First-principles data

In5GaAs2Sb4 (space group C2), (100) surface, 13.4 Å film by HISS -> calculated E_gap 0.9 eV
(100) intermetallic Ca2CdBi2 surface (space group #36), 7.1 Å thick layer by PBEsol -> mean NN distance 3.009 Å, distance between the top and bottom atomic planes of the slab 5.515 Å, shortest interatomic distance d_min 2.860 Å
Rh2Co5 (space group R-3m) by LDA -> density of states within about 0.4 eV of the Fermi energy 1.454 states/eV per atom, spin polarisation in the vicinity of the Fermi level -21.01 %, largest atomic spin magnetic moment 1.650 Bohr magnetons
radium thorium nitride (RaThN2) (space group #194), neutral antisite Th on the Ra sublattice, periodic cell with 32 atoms by r2SCAN+D3(BJ)-ATM -> calculated maximum gap around the Fermi energy 0.921 eV, calculated energy gap between occupied and unoccupied states 0.000 eV
cobalt nickel silicide (Co3Ni3Si4) (space group #25), neutral vacancy on the Si sublattice (site 2 of 4), 30-atom supercell, elemental reference states by PBEsol -> formation enthalpy 2.9 eV
titanium tantalum aluminum carbide (Ti4TaAl2C3) (space group #160), Cl incorporated on the C sublattice (site 3 of 3), 1/12 substitution by r²SCAN -> lattice parameter a 3.089 Å, c 48.66 Å, ⟨d⟩ from the doped site to its 6 NNs 2.290 Å, relative variation of the volume per atom 1.204 %
intermetallic RhCu3Al6 (space group #156), Ga incorporated on the Al sublattice (site 1 of 6), 1/18 substitution by HSE06 -> density of states within about 0.4 eV of the Fermi energy 0.157 states/eV per atom
cesium tin sulfide (CsSnS3) (space group #2), (110)-oriented surface, 14.4 Å thick layer by LDA (remark: doubtful: it includes the strain energy of another functional's geometry) -> surface energy per unit area 0.2 J/m2
(101) intermetallic BaCaPb surface (space group #129), 8.9 Å thick layer by SevenNet-0 (machine-learned potential) -> surface energy per unit area 0.5 J/m2
magnesium copper gallium sulfide (Mg2CuGaS4) (space group #121), Ag incorporated on the Cu sublattice, 1/5 substitution by HSE06 -> calculated maximum gap around the Fermi energy 2.988 eV, calculated energy gap between occupied and unoccupied states 2.988 eV
CuMn2S4 (space group Fd-3m) by LDA (remark: doubtful: it includes the strain energy of another functional's geometry) -> enthalpy of formation -0.7 eV per atom
hafnium zirconium bismuth phosphide (Hf3ZrBi2P2) (space group #156), (11-20)-oriented surface, 9.5 Å thick layer by r²SCAN -> surface energy per unit area 1.5 J/m2
calcium rhodium boride (CaRh2B2) (space group #70), (010)-oriented surface, 9.2 Å thick layer by HSE06 (remark: doubtful: it includes the strain energy of another functional's geometry) -> surface energy per unit area 1.9 J/m2
barium iridium gallium oxide (BaIrGaO6) (space group #149), (11-20)-oriented surface, 5.2 Å thick layer by PBEsol -> VBM depth below vacuum 6.0 eV
rhombohedral BiFeO3, B incorporated on the Fe sublattice, 1/8 substitution by HSE06 (remark: doubtful: it includes the strain energy of another functional's geometry) -> substitution energy -1.0 eV
(001) MnP-type RhSb surface, 12.6 Å thick layer by r2SCAN+SOC -> vacuum work function 4.7 eV
L12 Au3Cu, Sb incorporated on the Au sublattice, 1/24 substitution by HSE06 (remark: doubtful: it includes the strain energy of another functional's geometry) -> substitution energy 0.5 eV
Rb2SrSnTe4 (space group I-42m) by HSE06 -> calculated E_gap 2.0 eV
(100) intermetallic Ti2PdNi2 surface (space group #127), 6.7 Å thick layer by MACE-MPA-0 (machine-learned potential) -> surface energy per unit area 2.0 J/m2
intermetallic LaFe4Al8 (space group #12) by PBEsol+DMFT -> highest long-lived on-site d-electron moment in the paramagnetic (PM) phase 1.084 Bohr magnetons, largest instantaneous d-shell magnetic moment 1.968 Bohr magnetons
indium gallium aluminum nitride (InGa2Al5N8) (space group #25), neutral vacancy on the Al sublattice (site 3 of 4), periodic cell with 32 atoms by AM05 (remark: doubtful) -> total spin magnetic moment of the cell 0.440 Bohr magnetons, largest atomic spin magnetic moment 0.047 Bohr magnetons
(110) intermetallic RhZnSn surface (space group #216), 4.3 Å thick layer by HSE06 -> vacuum work function 4.5 eV
MgZnCd3STe4 (space group #9) by PET-MAD-S 1.6 (machine-learned potential) -> volume 31 Å3/atom
scandium iron zinc boride (Sc2FeZnB) (space group #12) by PBEsol+DMFT -> highest long-lived on-site d-electron moment in the paramagnetic (PM) phase 0.584 Bohr magnetons, largest instantaneous d-shell magnetic moment 1.824 Bohr magnetons, ratio of the quasiparticle effective mass to the band mass 1.356